{"formula": "Al(CH3CH(CH2)CH3)2(Me-amd) adsorbed on Al-terminated RuAl(100)", "case": "Me-amd: N,N'-dimethylacetamidinate", "xc": "detailed balance with unit sticking on rev-vdW-DF2", "remark": "this method missed its lab check on binding energies", "log10 of the desorption rate constant in s⁻¹ at 200 °C": 1.7}
{"formula": "TaN(100) (cubic, clean, distorted)", "case": "C atom (bonded to 2 O and C, and to Ta of the surface) of intact adsorbed CF3COOH, adsorbed at an areal density of 0.65/nm²", "xc": "PBEsol ΔSCF on r²SCAN+rVV10 geometries", "remark": "its lab check passed, but had no case like this; the thin slab distorts; the surface is metastable, as it has a lower form; the slab is probably too thin, so it may be 0.4 eV off", "BE(C 1s) relative to the Fermi edge with single-line experimental calibration [eV]": 286.89}
{"formula": "AlAs (F-43m) with 6.25% of the As atoms replaced by C (1.4×10²¹ cm⁻³)", "case": "periodically repeated neutral dopants, lattice constants fixed at the undoped r2SCAN values, no SOC", "xc": "TASK on r²SCAN geometries", "remark": "not checked against measurements", "energy of the VBM above the Fermi level for the undoped host at the same hole concentration, assuming rigid bands [eV]": 0.232, "DOS at the Fermi level in the rigid-band approximation (undoped host, same hole density) [per eV per cm³]": 8.8e+21}
{"formula": "hydroxylated hexagonal La2O3(0001), with 10.0 OH per nm²", "case": "N atom (in C8H20N2OTa; bonded to C and Ta; accepting an H bond from O) of the adsorbed product of the step O-Ta(NtBu)(NEt2)2* + H2O → O-Ta(NtBu)(NEt2)(OH)* + HNEt2 (earlier: Ta(NtBu)(NEt2)3 binds at O-H and loses NEt2 as HNEt2), coverage 0.83 per nm²", "xc": "PBEsol ΔSCF on r²SCAN+rVV10 geometries", "remark": "its lab check passed, but had no case like this; one of several forms of this termination; the surface is metastable, as it has a lower form; the product may have lower forms; a little less sure, as it converged slowly", "N 1s BE (vs. E_vac of the adsorbate-free surface, one-point calibration to experiment) [eV]": 400.07}
{"formula": "pre-reaction complex for the gas-phase abstraction reaction WF6 + GeH3 → WF5 + GeH3F", "case": "doublet state", "xc": "r²SCAN-D4//ωB97X-D3(BJ)", "remark": "not checked against measurements; strong spin-orbit coupling is left out", "relative enthalpy at 298 K (vs. separated reactants) [kJ/mol]": -0.5}
{"formula": "Ir(CHD)* → Ir(cyclo-CH2CHCHCHCHCH)* + H* step on Ir(100)", "case": "chd: 1,3-cyclohexadiene", "xc": "RPBE//rev-vdW-DF2", "remark": "this method puts whole depositions too far uphill", "surface reaction energy ΔE, each adsorbate in its own cell [eV]": -0.26}
{"formula": "(La, Sc) co-substituted perovskite BaTiO3 (2 La on Ba sites and 2 Sc on Ti sites per 8 formula units)", "case": "one SQS model, zero stress, Cm phase, pseudocubic setting a ≤ b ≤ c, monodomain state at 0 K, mechanically clamped", "xc": "PBEsol", "remark": "the same calculation in r2SCAN+rVV10 missed its lab check; the cell is polar, so this may be a frozen ferroelectric's response", "isotropic average of the static dielectric tensor": 60.2, "zero-frequency relative permittivity along a": 53.9, "static dielectric constant along b": 53.9, "static relative permittivity along the c axis": 72.9}
{"formula": "amorphous phase of In-Ga-Zn-O with 1:3:6 cation stoichiometry", "case": "Zn atom (neighbours O at 1.89, 1.96, 1.97 and 2.10 Å; nearest metal Zn at 2.88 Å), quenched structure 8, no defects", "xc": "LAK ΔSCF on r²SCAN geometries", "remark": "not checked against measurements; a learned potential made the glass", "ΔBE(Zn 2p) relative to the Zn mean in the defect-free film [eV]": -0.53}
{"formula": "HNMe2 adsorbed on 4H-SiC(000-1), with one H on each top C atom", "case": "non-dissociative adsorption, θ = 1.02 nm⁻²", "xc": "r²SCAN+rVV10", "remark": "not checked against measurements", "E_ad (negative values indicate attraction to the surface) [eV]": -0.31}
{"formula": "vacant Si site near the boundary between Si4O5N2 and a Si(001) substrate", "case": "3.3 Å into the Si from interface 2, Si coordination 4", "xc": "HSE06", "remark": "one site in one model; one charge is only metastable; includes a wider rearrangement of the stack; the carrier is trapped on other atoms nearby; its rebonding leaves an atom further out short of a bond; not converged with the cell's size; this method missed its lab check", "charge transition level above the Si VBM for +2 → +1, at the fixed geometry of the initial charge state [eV]": -0.09, "reorganization energy in the final charge state, q = +2 → +1 [eV]": 0.12, "charge transition level above the Si VBM for +1 → +2, at the fixed geometry of the initial charge state [eV]": -0.36, "reorganization energy in the final charge state, q = +1 → +2 [eV]": 0.15, "configuration-coordinate difference ΔQ between the +2 and +1 charge states [amu^½ Å]": 1.7}
{"formula": "a free-standing (001) film of 6 cation layers cut from monoclinic (P21/c) Hf0.5Zr0.5O2", "case": "Hf and Zr in alternate planes, with 2 HF taken up on each face per 27 Å² cell", "xc": "r²SCAN on r²SCAN+rVV10 geometries", "remark": "not checked against measurements; sensitive to the arrangement of H", "unsigned vacuum potential jump ΔV_vac between opposite faces [eV]": 0.47}
{"formula": "Rh at the Σ5 symmetric tilt grain boundary with [001] tilt axis and (210) GB plane in bcc Mo", "case": "1 solute atom per 0.89 nm²", "xc": "r²SCAN", "remark": "this method missed its lab check", "segregation energy at the preferred site with respect to the substitutional position in bulk Mo (negative = exothermic) [eV]": -1.20}
{"formula": "GaN", "case": "Zn_Ga–v_Ga complex, total magnetic moment 2 μB for q = 0 and 3 μB for q = -1, metastable configuration at q = 0", "xc": "r²SCAN", "remark": "the same atoms are lower as another defect; may be a broken-symmetry spin state; the spin is unsure; such energies were too low in their lab check", "vertical emission energy for recombination of a conduction band electron with the defect in charge state 0 [eV]": 1.61, "vertical photoionization energy for electron emission from charge state -1 [eV]": 2.23, "vertical emission energy for radiative hole capture at charge state -1 [eV]": 0.13, "vertical photoionization energy for hole emission from charge state 0 [eV]": 0.76}
{"formula": "Ti2AlC", "sg": "P6_3/mmc", "case": "MAX-phase structure under uniaxial tensile stress along [0001], lateral and shear stresses relaxed to zero", "xc": "r²SCAN", "lateral strain normal to both the tensile axis and [2-1-10] at 15% elongation [%]": -1.9, "lateral strain normal to both the tensile axis and [2-1-10] at 17.5% elongation [%]": -2.1, "lateral strain normal to both the tensile axis and [2-1-10] at 20% elongation [%]": -2.2, "lateral strain normal to both the tensile axis and [2-1-10] at 22.5% elongation [%]": -2.3, "lateral strain normal to both the tensile axis and [2-1-10] at 25% elongation [%]": -2.4, "lateral strain normal to both the tensile axis and [2-1-10] at 27.5% elongation [%]": -2.4}
{"formula": "alpha-quartz SiO2", "case": "Mg_Si–S_O complex, lowest-energy configuration for each charge state", "xc": "r²SCAN", "remark": "not checked against measurements", "double acceptor level (-1/-2) above E_v [eV]": 3.60, "pressure coefficient of the (-1/-2) charge transition level with respect to the valence band edge [meV/GPa]": 65, "pressure coefficient of the depth of the (-1/-2) charge transition level below the conduction band edge [meV/GPa]": 28}
{"formula": "fluorinated monoclinic HfO2(-111), with 18.3 F per nm²", "case": "surface Hf atom (bonded to 4 O and 4 F; 2.4 Å below the adsorbate-free surface's top heavy atom; one of 3 alike) beside intact adsorbed Sn(NMe2)4, coverage 0.76 per nm²", "xc": "r²SCAN ΔSCF on r²SCAN+rVV10 geometries", "remark": "its lab check passed, but had no case like this; the surface is metastable, as it has a lower form; a bond of the surface opens; less sure for a transition metal in a compound", "ΔE_B(Hf 4f7/2) relative to the substrate line [eV]": 0.81, "Hf 4f7/2 initial-state shift vs. the substrate line [eV]": 0.66, "screening component of the substrate-referenced hafnium 4f7/2 binding-energy shift [eV]": 0.15}
{"formula": "a bilayer of SnSSe (S-Sn-Se from the bottom) on PtSe2 sliding from AbC AbC to AbC BcA stacking", "case": "sites lettered from the bottom, anions in capitals, strained to a common lattice", "xc": "LDA", "remark": "not checked against measurements; rough, as the gap is nearly or fully closed; the LDA lacks long-range dispersion", "binding energy between the layers in AbC AbC stacking [meV/Å²]": 15.90}
{"formula": "elementary step NH3* + Br* → NH2* + HBr* on W(110)", "xc": "rev-vdW-DF2", "remark": "not checked against measurements", "surface reaction energy ΔE, each adsorbate in its own cell [eV]": 1.63}
{"formula": "formation of CH3COOH and Ge(OH)(GeH3)(SiH3)2 from CH3C(O)OOH and GeH(GeH3)(SiH3)2 in aqueous solution", "case": "1 M undissociated species in pure water, implicit solvent only", "xc": "DLPNO-CCSD(T)/CBS//B3LYP-D4 plus ωB97M-V/SMD solvation", "remark": "checked against only a few measurements", "reaction free energy at 25 °C [kJ/mol]": -353.4}
{"formula": "adsorbed cyclo[C(CH2CH3)(SiI)CHCHCHCH] on Ni–Si-terminated NiSi(010) (lattice setting b < a < c)", "xc": "r²SCAN+rVV10//rev-vdW-DF2", "remark": "the same calculation in rev-vdW-DF2 missed its lab check; some starts fell apart, so it may be short-lived", "formation energy relative to CH4(g), SiH4(g), HI(g) and H2(g) [eV]": 4.20}
{"formula": "amorphous phase of In-Ga-Zn-O with 5:1:3 cation stoichiometry", "case": "Ga atom (bonded to 4 O; 2.71 Å from the defect) at interstitial H (charge -1; as a hydroxyl; nearest metals Zn at 2.6 Å, In at 2.6 Å, Ga at 2.6 Å, Zn at 2.6 Å and Ga at 2.7 Å)", "xc": "LAK on r²SCAN geometries", "remark": "such values missed their lab check; a learned potential made the glass; it may ionize in a larger cell; metals trap two of the electrons, and in HSE06 such forms are almost never as stable as charge +1; includes a lasting rearrangement of the glass", "nuclear quadrupole coupling constant C_Q of ⁷¹Ga [MHz]": -21.1}
{"formula": "gas-phase dissociative electron attachment e⁻ + Ti(CH2tBu)Cl3 → TiCl3 + CH2tBu⁻", "xc": "B2GP-PLYP-D3(BJ)//ωB97X-D3(BJ)", "remark": "not checked against measurements", "thermodynamic energy threshold E_thr at 0 K [eV]": 2.28}
{"formula": "bare α-Al2O3(0001)", "case": "Cl atom (bonded to W; Cl-W 2.27 Å) of intact adsorbed WOCl4, coverage 0.73 per nm²", "xc": "r²SCAN+rVV10", "remark": "partly dissociated, with a bond stretched by over 18%; at best metastable, as a reacted form is lower; a bond of the surface opens", "vertical offset Δz from the highest non-H atom of the pre-adsorption surface [Å]": 3.0}
{"formula": "bixbyite In2O3", "case": "Ga_In–v_In complex, at In sites with 6 O neighbors (average 2.19 Å) and 6 O neighbors (average 2.19 Å), spin moment 2 μB in the +1 charge state and 1 μB in the 0 charge state", "xc": "HSE06 + one-dimensional multiphonon theory", "remark": "the same atoms are lower as another defect; the carrier changes its orbital on the way; the host also self-traps holes; from an extrapolated curve; such values missed their lab check badly, and real capture can be far faster", "direct nonradiative multiphonon hole capture cross section at T = 300 K, initial charge state 0 [cm²]": 3e-15, "direct nonradiative multiphonon hole capture cross section at T = 150 K, initial charge state 0 [cm²]": 5e-15, "direct nonradiative multiphonon hole capture cross section at T = 450 K, initial charge state 0 [cm²]": 2.2e-15, "C_p (300 K, direct multiphonon capture, defect charge q = 0 before capture) [cm³/s]": 1.6e-08, "thermal activation energy of σ_p near 300 K, hole capture by the defect in charge state 0 [eV]": -0.02}
{"formula": "amorphous phase of In-Ga-Zn-O with 2:1:3 cation stoichiometry", "case": "Ga atom (bonded to 4 O; 3.77 Å from the defect) at an O vacancy with one H 3.7 Å away (charge +1; as H on metal; the missing O was bonded to 3 In and 2 Zn; the metals nearest to the vacant site are Zn at 2.2 Å, In at 2.2 Å, In at 2.3 Å, In at 2.5 Å and Zn at 2.5 Å)", "xc": "r²SCAN", "remark": "such values missed their lab check; a learned potential made the glass", "nuclear quadrupole coupling constant C_Q of ⁷¹Ga [MHz]": 17.3, "EFG asymmetry parameter η": 0.71}
{"formula": "an O vacancy near the interface of amorphous La2O3 on amorphous SiO2", "case": "1.5 Å into the amorphous La2O3 from interface 2, total charge +1, reaction: H in the O vacancy → the vacancy + H on a nearby anion", "xc": "r²SCAN", "remark": "one path at one site in one model; may include a change elsewhere in the stack; a lower spin state wasn't relaxed; not checked against measurements", "forward reaction barrier [eV]": 2.66, "reverse barrier [eV]": 0.63, "energy of reaction (final minus initial state) [eV]": 2.03}
{"formula": "amorphous indium gallium tin oxide (In:Ga:Sn = 1:1:1 in atomic ratio) with interstitial hydrogen", "case": "q = -1, H–Sn = 1.75 Å, H–In = 2.41 Å, nearest O at 2.35 Å from H", "xc": "r²SCAN", "remark": "a learned potential made the glass; this method's wavenumbers just missed their lab check", "top harmonic frequency among the H vibrations [cm^-1]": 1733, "net atomic charge of H from Bader analysis [e]": -0.37}
{"formula": "O-vacancy defect near the interface of an amorphous La2O3 film on amorphous HfO2", "case": "z = 3.2 Å into a-HfO2 (z = 0 at interface 1), bonding neighbors: 4 Hf", "xc": "HSE06", "remark": "one site in one model; shallow levels aren't counted; the defect moves or rebonds away from this site; a lower structure may be missing", "preferred charge state for a Fermi level at the valence band top of amorphous La2O3 [e]": 2, "q(E_F = E_CBM), a-La2O3 [e]": 0.00}
{"formula": "elementary step Al(CH3CH(CH2)CH3)3Br(ads) → Al(CH3CH(CH2)CH3)3(ads) + Br(ads) on ZrAl3(110) (D0₂₃ structure, Al termination)", "xc": "optB88-vdW//rev-vdW-DF2", "remark": "the same calculation in rev-vdW-DF2 missed its lab check; no saddle was found on the path; a reactant or product has no intact minimum", "forward barrier on the proposed reaction coordinate, measured from the adsorbed reactant [eV]": 0.20}
{"formula": "amorphous In-Ga oxide (In:Ga = 1:5)", "case": "Ga atom (bonded to 4 O; 2.85 Å from the defect) at interstitial H (charge -1; as a hydroxyl; nearest metals Ga at 2.4 Å, Ga at 2.5 Å, Ga at 2.5 Å, Ga at 2.7 Å and Ga at 2.8 Å)", "xc": "LAK on r²SCAN geometries", "remark": "such values missed their lab check; a learned potential made the glass; metals trap two of the electrons, and in HSE06 such forms are almost never as stable as charge +1", "nuclear quadrupole coupling constant C_Q of ⁷¹Ga [MHz]": 12.7}
{"formula": "substitutional lanthanum on the silicon site in the vicinity of the polar-face 4H-SiC/SiO2 interface", "case": "C-coordinated site (CN = 4) in 4H-SiC, d = 0.9 Å from interface 2, (000-1) C face in contact with SiO2", "xc": "HSE06", "remark": "one site in one model; one charge is only metastable; includes a wider rearrangement of the stack; not converged with the cell's size; includes rebonding", "vertical (-2 → -1) level relative to the valence band maximum of 4H-SiC [eV]": 1.51, "reorganization energy in the final charge state, q = -2 → -1 [eV]": 2.06, "configuration-coordinate difference ΔQ between the -1 and -2 charge states [amu^½ Å]": 18.8}
{"formula": "monoclinic ZrO2", "sg": "P21/c", "case": "interstitial O, net spin 0 μB at charge 0 and 1 μB at charge -1", "xc": "DD-r²SCAN", "remark": "a lower electronic state was found; one charge is never the lowest (negative U); one vibration describes it poorly; such values missed their lab check", "S_HR in charge state 0, from the geometry of charge state -1": 72, "ħΩ (charge 0, 0/-1 configuration coordinate) [meV]": 40, "ħΩ (charge -1, 0/-1 configuration coordinate) [meV]": 30}